DFT results

Task: estimate the r2SCAN+rVV10 result for the band of the bend of CH bonded to two C (the 3rd highest in wavenumber of 3 such; one mode per cell) at the reacting site after the step aniline → NHPh* + H* (aniline dissociates at a bond to H) on bare Co(0001) (0.8 nm² cell) (remark: such values missed their lab check in r2SCAN+rVV10; the product may have lower forms).
Answer: harmonic frequency 844 1/cm

Task: estimate the r2SCAN+rVV10 result for the band of the antisymmetric deformation of CH3 bonded to Si (6 modes per cell) at the reacting site after the step O-H* + SiMe3(NMe2) → O-SiMe3* + HNMe2 on Si0.5Ge0.5(100), with OH on each dimer's Si and H on its Ge, on alternate sides of the row (1.2 nm² cell) (remark: one random arrangement of the alloy; the product may have lower forms).
Answer: intensity-weighted average harmonic wavenumber 1442 1/cm and harmonic wavenumber ν̃ of the deuterated analogue (D instead of H) 1039 1/cm

Task: estimate the HSE06 at r2SCAN's lattice result for the vacancy-silicon pair (V(O)–Si(Ge)) in rutile GeO2 (charge 0, C2v symmetry, local vibrational mode: the 2nd highest of 2, in a phonon gap) (remark: its lab check passed, but had no case like this; may lie within the host's longitudinal optical band).
Answer: harmonic vibrational frequency 480 1/cm

Task: estimate the PBEsol at r2SCAN's lattice result for the hydrogen-tantalum pair (H(i)–Ta(Hf)) in HfZrO4 [Pc, no. 7] (polar orthorhombic phase, Hf and Zr in alternate (001) planes, charge -1, C1 symmetry, local vibrational mode: the 2nd highest of 3).
Answer: harmonic vibrational frequency 1381 1/cm

Q: What does PBEsol give for the band of the Sn-H stretch of SnH bonded to three Si (one mode per cell) at the reacting site before the step H* + H* → H2(g) (at neighbouring atoms of two dimers in one row (Si-H and Sn-H)) on H-covered Si(001)-2×1 (2.4 nm² cell)?
A: The harmonic frequency is 1820 1/cm.

Q: What does r2SCAN+rVV10 give for the band of the Ge-H stretch of GeH bonded to three Ge (4 modes per cell) at the reacting site after the step S-H* + HfCl4 → S-HfCl3* + HCl on (2×1)-reconstructed Ge(100) surface with each dimer capped by one SH and one H and all SH on the same side of the row (1.3 nm² cell) (remark: the product may have lower forms)?
A: The intensity-weighted average harmonic wavenumber is 2103 1/cm, the anharmonic wavenumber ν̃_anh (Morse approximation) is 2023 1/cm and the harmonic wavenumber ν̃ of the deuterated analogue (D instead of H) is 1497 1/cm.

Task: estimate the rev-vdW-DF2 result for the band of the Si-N stretch of NH2 bonded to Mo and Si (one mode per cell) at the reacting site after the step Mo(CO)6 → Mo(CO)5* + CO on (0001) face of beta-Si3N4 carrying 6.0 NH2 sites and 6.0 NH sites per nm² (1.5 nm² cell) (remark: such values missed their lab check in r2SCAN+rVV10; the product may have lower forms).
Answer: harmonic frequency 758 1/cm

Q: What does r2SCAN+rVV10 give for the band of the antisymmetric Ru-C stretch of C bonded to O and Ru (mixed with the skeletal bend at C bonded to three C and Ru; the higher in wavenumber of 2 such; one mode per cell) at the reacting site after the step Ru(dmbd)(CO)3 → Ru(dmbd)(CO)2* + CO (dmbd = 2,3-dimethylbutadiene) on hydroxyl-covered (0001) face of alpha-Al2O3 with 15.3 bridged OH groups/nm² (1.4 nm² cell) (remark: such values missed their lab check in r2SCAN+rVV10; the product may have lower forms)?
A: The harmonic frequency is 505 1/cm.

Q: What does HSE06 at r2SCAN's lattice give for the vacancy-silicon pair (V(Ga)–Si(As)) in zinc-blende GaAs (charge -2, C3v symmetry, local vibrational mode: the only one, 2-fold degenerate)?
A: The harmonic vibrational frequency (64-site supercell, single k-point) is 378 1/cm.

Q: What does r2SCAN+rVV10 give for the band of the O-H stretch of weakly hydrogen-bonded OH bonded to Si (the lower in wavenumber of 2 such; one mode per cell) at the reacting site before the step O-H* + Ir(MeCp)(chd) → O-Ir(chd)* + MeCpH (chd = 1,3-cyclohexadiene) on hydroxylated α-cristobalite SiO2(101) (single silanols, 4.9 OH/nm²) (1.6 nm² cell) (remark: such values missed their lab check in r2SCAN+rVV10)?
A: The harmonic frequency is 3697 1/cm and the harmonic wavenumber ν̃ of the deuterated analogue (D instead of H) is 2693 1/cm.

Task: estimate the r2SCAN result for the hydrogen-magnesium pair (H(i)–Mg(Hf)) in ferroelectric orthorhombic HfO2 (charge -1, C1 symmetry, local vibrational mode: the highest of 2, mainly a stretch of O-H).
Answer: harmonic vibrational frequency 3646 1/cm, harmonic wavenumber with deuterium substituted for the hydrogen atom of the defect 2650 1/cm and ¹⁸O-labelled mode wavenumber in the harmonic approximation (label replacing one ¹⁶O at 0.97 Å from the H of the defect) 3635 1/cm

Task: estimate the r2SCAN+rVV10 result for a loss peak (mostly the O-H stretch of OH bonded to Ga and Mo) in the infrared difference spectrum (after less before, reacting groups only, field normal to the surface, 20 cm-1 line width) of the step O-H* + O-MoO2Cl* → (O)2MoO2* + HCl (earlier: MoO2Cl2 binds at O-H and loses Cl as HCl) on amorphous InGaZnO4 with 6.9 OH per nm² (1.2 nm² cell) (remark: such values missed their lab check in r2SCAN+rVV10; one small patch, and a learned potential made the glass; the product may have lower forms).
Answer: harmonic frequency 3806 1/cm

Q: What does PBEsol at r2SCAN's lattice give for the nitrogen-copper pair (N(O)–Cu(Zn)) in zincite (ZnO) (charge -1, C3v symmetry, local vibrational mode: the 2nd highest of 2, degenerate) (remark: its lab check passed, but had no case like this; may lie within the host's longitudinal optical band)?
A: The harmonic vibrational frequency is 584 1/cm.

Task: estimate the PBEsol result for the band of the antisymmetric C-H stretch of CH3 bonded to three Mo (the higher in wavenumber of 2 such; one mode per cell) at the reacting site before the step Me* + H* → CH4 (earlier: CH4 dissociates at a bond to H) on bare Mo(110) surface (1.1 nm² cell) (remark: such values missed their lab check in r2SCAN+rVV10).
Answer: harmonic frequency 2757 1/cm

Q: What does r2SCAN+rVV10 give for the band of the torsion of OH bonded to Ga (5 modes per cell) on saturated GaN(10-10) with one Ga–OH bond per topmost Ga and one N–H bond per topmost N (1.0 nm² cell)?
A: The intensity-weighted average harmonic wavenumber is 497 1/cm and the harmonic wavenumber ν̃ of the deuterated analogue (D instead of H) is 364 1/cm.

Task: estimate the PBEsol result for the band of the up-and-down vibration of H bonded to three Ru (one mode per cell) at the reacting site after the step RuCp2 → C10H9Ru* + H* (RuCp2 dissociates at a C-H bond of a ring) on ruthenium(0001) carrying a quarter monolayer of oxygen in hcp hollows, (2×2) (1.0 nm² cell) (remark: such values missed their lab check in r2SCAN+rVV10; the product may have lower forms).
Answer: harmonic frequency 1187 1/cm

Task: estimate the PBEsol at r2SCAN's lattice result for the phosphorus-chlorine pair (P(Si)–Cl(C)) in 4H-SiC (4H polytype, charge +2, Cs symmetry, local vibrational mode: the highest of 3, mostly of atoms other than the defect's P, in a phonon gap) (remark: its lab check passed, but had no case like this).
Answer: harmonic vibrational frequency 692 1/cm

Task: estimate the PBEsol at r2SCAN's lattice result for Ga on In's site next to Si on In's site in bixbyite In2O3 [Ia-3] (charge +1, C1 symmetry, local vibrational mode: the 2nd highest of 4 found about its light atoms, mainly a stretch of O-Si) (remark: its lab check passed, but had no case like this).
Answer: harmonic vibrational frequency 718 1/cm

Task: estimate the RPBE at r2SCAN's lattice result for the titanium-phosphorus pair (Ti(Hf)–P(Si)) in HfSiO4 [I4_1/amd, no. 141] (charge +1, C2v symmetry, local vibrational mode: the only one) (remark: its lab check passed, but had no case like this; may lie within the host's longitudinal optical band).
Answer: harmonic vibrational frequency 1122 1/cm

Task: estimate the r2SCAN+rVV10 result for the band of the Al-N stretch of NH2 bonded to Al and Mo (mixed with the wag of NH2 bonded to Al; 2 modes per cell) at the reacting site after the step N-H* + MoO2Cl2 → N-MoO2Cl* + HCl on saturated AlN(10-10) with one Al–NH2 bond per topmost Al and one N–H bond per topmost N (0.9 nm² cell) (remark: the product may have lower forms; less sure, as it couples to atoms that were held).
Answer: intensity-weighted average harmonic wavenumber 637 1/cm

Task: estimate the rev-vdW-DF2 result for the band of the umbrella of CH3 bonded to Al and Rh (one mode per cell) at the reacting site after the step AlMe3 → AlMe2* + Me* on bare Rh(111) surface (1.0 nm² cell) (remark: such values missed their lab check in r2SCAN+rVV10; the product may have lower forms).
Answer: harmonic frequency 1172 1/cm

Q: What does PBEsol at r2SCAN's lattice give for N on O's site next to a vacancy of Al in rhombohedral LaAlO3 [R-3c] (charge +1, C1 symmetry, local vibrational mode: the 2nd highest of 2, an asymmetric O-N-O stretch) (remark: its lab check passed, but had no case like this)?
A: The harmonic vibrational frequency is 881 1/cm.

Q: What does PBEsol give for the band of the symmetric Ir-Si stretch of Si bonded to two C and two Ir (mixed with the skeletal bend at Si bonded to two C and two Ir; one mode per cell) at the reacting site after the step SiMe3* → SiMe2* + Me* (earlier: SiMe3(NMe2) dissociates at its bond to NMe2) on bare Ir(111) surface (1.0 nm² cell) (remark: such values missed their lab check in r2SCAN+rVV10; the product may have lower forms)?
A: The harmonic frequency is 334 1/cm.

Task: estimate the r2SCAN result for the oxygen-oxygen pair (O(i)–O(i)) in A-type La2O3 (charge -2, at a 6-fold site of O, C1 symmetry, local vibrational mode: the 2nd highest of 6, mostly of atoms other than the defect's O and O) (remark: its lab check passed, but had no case like this).
Answer: harmonic vibrational frequency 586 1/cm, harmonic vibrational frequency (70-site supercell, single k-point) 596 1/cm and harmonic wavenumber ν̃ of the doubly ¹⁸O-labelled defect (both ¹⁶O replaced) 586 1/cm

Q: What does r2SCAN give for the silicon-hafnium pair (Si(Zr)–Hf(Zr)) in m-ZrO2 (charge 0, C1 symmetry, local vibrational mode: the 2nd highest of 3) (remark: its lab check passed, but had no case like this; the structure may be metastable in r2SCAN; may lie within the host's longitudinal optical band)?
A: The harmonic vibrational frequency is 854 1/cm and the wavenumber ν̃ in the harmonic approximation (Si-30 replacing Si-28 on the defect's Si site) is 850 1/cm.